Benchmark for Y3Sc2Ga3O12 (Ia-3d)

Lattice thermal conductivity at 300 K
- calculated, Boltzmann equation in PET-MAD, on a structure that the potential relaxed and DFT didn't, by the Boltzmann equation in a learned potential: 6.7 W/(m K)
- experiment: 8.3 W/(m K) (thermal conductivity, garnet, single crystal, 300 K, undoped)